DFT results

monoclinic TiVPtS6 (space group Cm), -1% equibiaxial strain in (010) | r2SCAN+D3(BJ) | maximum first-shell bond length around titanium 2.507 Å | ε⊥ (normal to the (010) plane) 0.303 %
NiMoF6 (space group R-3), +2.4% uniaxial strain along [0001] | HSE06 hybrid DFT | mean atomic volume 14 Å^3/atom